According to scalar-relativistic CCSD(T), an isolated system of one neutral germanium atom and one neutral arsenic atom (zero of energy at infinitely separated atoms, lowest electronic state obtained) (remark: not checked against measurements) has an interaction energy at a separation of 0.7 Å of 544.5 eV, an interaction energy at a separation of 0.8 Å of 304.9 eV, an interaction energy at a separation of 0.9 Å of 178.1 eV, an interaction energy at a separation of 1 Å of 108.5 eV, an interaction energy at a separation of 1.1 Å of 67.88 eV and an interaction energy at a separation of 1.2 Å of 42.86 eV.
According to scalar-relativistic LDA, an isolated system of one neutral oxygen atom and one neutral argon atom (zero of energy at infinitely separated atoms, lowest electronic state obtained) (remark: not checked against measurements) has an interaction energy at a separation of 0.1 Å of 10667.2 eV, an interaction energy at a separation of 0.125 Å of 7490.9 eV, an interaction energy at a separation of 0.15 Å of 5532.4 eV, an interaction energy at a separation of 0.2 Å of 3283.6 eV, an interaction energy at a separation of 0.25 Å of 2073.0 eV and an interaction energy at a separation of 0.3 Å of 1372.6 eV.
At the scalar-relativistic PBE0 level, an isolated pair of neutral Tc and In atoms (lowest electronic state found, relative to the separate atoms) (remark: not checked against measurements) shows an interaction energy at a separation of 0.8 Å of 586.9 eV, an interaction energy at a separation of 0.9 Å of 358.6 eV, an interaction energy at a separation of 1 Å of 228.7 eV, an interaction energy at a separation of 1.1 Å of 149.9 eV, an interaction energy at a separation of 1.2 Å of 99.18 eV and an interaction energy at a separation of 1.3 Å of 65.89 eV.
According to scalar-relativistic r²SCAN, an isolated pair of neutral Ar and Re atoms (lowest electronic state found, relative to the separate atoms) (remark: not checked against measurements) has an interaction energy at a separation of 0.3 Å of 7811.7 eV, an interaction energy at a separation of 0.35 Å of 5225.8 eV, an interaction energy at a separation of 0.4 Å of 3607.9 eV, an interaction energy at a separation of 0.45 Å of 2537.1 eV, an interaction energy at a separation of 0.5 Å of 1822.9 eV and an interaction energy at a separation of 0.6 Å of 1009.0 eV.